Computed values

r2SCAN+D3(BJ)-ATM predicts that BeRbK3P2 (R3m) has a conduction-band effective mass of 0.33 m₀. r2SCAN+D3(BJ)-ATM predicts that ZnMgCdS3 (Cc) has a conduction-band effective mass of 0.22 m₀. rev-vdW-DF2 predicts that ZrTeS4 (P2/m) (remark: doubtful) has a conduction-band effective mass of 0.47 m₀. r2SCAN+D3(BJ) predicts that MgHg2ZnTe4 (Pmm2) has a conduction-band effective mass of 0.08 m₀. r²SCAN gives Sn3Hf2S10 (P-3m1) a conduction-band effective mass of 0.54 m₀. r2SCAN+SOC predicts that Au2RbCs3P2 (Pm) has a conduction-band effective mass of 0.43 m₀. r²SCAN gives SrV2O6 (C2/m) (remark: doubtful) a conduction-band effective mass of 2.08 m₀. PBEsol predicts that PbSb2SnO6 (R3) has a conduction-band effective mass of 0.40 m₀. LDA gives AgYOS (R-3m) a conduction-band effective mass of 0.41 m₀. LDA predicts that K3HCl2 (P-3m1) has a conduction-band effective mass of 0.46 m₀. PBEsol gives In8P7As (P3m1) a conduction-band effective mass of 0.04 m₀. rev-vdW-DF2 predicts that Y4TeSe3At4 (Cm) (remark: doubtful) has a conduction-band effective mass of 0.89 m₀. WC gives BiScKCsSe4 (P2/m) a conduction-band effective mass of 0.38 m₀. mBJ gives InCdSbS (R3m) a conduction-band effective mass of 0.13 m₀. HSE06 gives NbAlO4 (F-43m) a conduction-band effective mass of 0.69 m₀. optPBE-vdW predicts that VAlCs2Te4 (C2) (remark: doubtful) has a conduction-band effective mass of 1.96 m₀. r²SCAN gives AlAgSiTe4 (I-4) a conduction-band effective mass of 0.49 m₀. PBEsol predicts that SnMg3CaN4 (Cm) has a conduction-band effective mass of 0.16 m₀. LDA gives Ca3BaTe4 (P4/mmm) a conduction-band effective mass of 0.32 m₀. PBEsol+U+D3 predicts that AgLiSO4 (I-4) has a conduction-band effective mass of 0.63 m₀. HISS predicts that HgNa2SiSe4 (I-42m) has a conduction-band effective mass of 0.25 m₀. PBEsol gives Hf2BiNaO6 (R3) a conduction-band effective mass of 0.58 m₀. r2SCAN+D3(BJ)-ATM gives AlInLi2Se3S (Cm) a conduction-band effective mass of 0.24 m₀. r²SCAN predicts that TiVSn2O8 (Immm) (remark: doubtful) has a conduction-band effective mass of 4.31 m₀. r²SCAN gives Mg3BN3 (P4/mmm) (started as P4/mmm) a conduction-band effective mass of 0.30 m₀. rev-vdW-DF2 gives AgLi4NI2 (Immm) a conduction-band effective mass of 0.26 m₀. AK13 gives Ga2AlNP2 (Imm2) a conduction-band effective mass of 0.20 m₀. HLE17 gives AlInMgSe2S2 (C2) a conduction-band effective mass of 0.35 m₀. r2SCAN+D3(BJ)-ATM gives Cd4Al3GaAs4O4 (P1) a conduction-band effective mass of 0.12 m₀. HSE06 predicts that Al4HgAs4S (R3m) has a conduction-band effective mass of 0.15 m₀. HSE06 predicts that FrScO2 (I-42d) has a conduction-band effective mass of 0.32 m₀. PBEsol+U gives Na2POF5 (Imm2) a conduction-band effective mass of 0.60 m₀.